Compound  System  Functional  Remark  Result
hydroxylated α-cristobalite SiO2(101) (single silanols, 4.9 OH/nm²)  surface O atom (bonded to Si, and to Hf of the adsorbate; 0.3 Å below the adsorbate-free surface's top heavy atom) beside the adsorbed product of the step O-Hf(NEtMe)3* + MeOH → O-Hf(NEtMe)2(OMe)* + HNEtMe (earlier: Hf(NEtMe)4 binds at O-H and loses NEtMe as HNEtMe), coverage 0.61 per nm²  r2SCAN ΔSCF on r2SCAN+rVV10 geometries  its lab check passed, but had no case like this; the product may have lower forms  O 1s binding energy (referenced to the vacuum level of the adsorbate-free surface, calibrated to one measured line) 536.35 eV; ΔBE(O 1s) vs. the substrate peak -1.62 eV; ΔBE_initial(O 1s) vs. substrate peak -0.97 eV; final-state (screening) contribution to the O 1s binding energy shift from the substrate line -0.65 eV
amorphous Al2O3 with 7.2 OH per nm²  surface O atom (bonded to 3 Al; accepting an H bond from O; 3.0 Å below the adsorbate-free surface's top heavy atom) beside intact adsorbed BH3, coverage 0.90 per nm²  PBEsol ΔSCF on r2SCAN+rVV10 geometries  its lab check passed, but had no case like this; one small patch, and a learned potential made the glass; the surface is metastable, as it has a lower form; a bond of the surface opens  O 1s binding energy (referenced to the vacuum level of the adsorbate-free surface, calibrated to one measured line) 536.02 eV; ΔBE(O 1s) vs. the substrate peak -0.02 eV
bare, unpassivated (-111) surface of the monoclinic polymorph of HfO2  surface O atom (bonded to 2 Hf, and to C of the adsorbate; level with the adsorbate-free surface's top heavy atom) beside intact adsorbed acetylacetone (enol), coverage 0.76 per nm²  r2SCAN ΔSCF on r2SCAN+rVV10 geometries  its lab check passed, but had no case like this; at best metastable, as a reacted form is lower  O 1s binding energy (referenced to the vacuum level of the adsorbate-free surface, calibrated to one measured line) 536.52 eV; ΔBE(O 1s) vs. the substrate peak 1.04 eV; ΔBE_initial(O 1s) vs. substrate peak 0.35 eV; final-state (screening) contribution to the O 1s binding energy shift from the substrate line 0.69 eV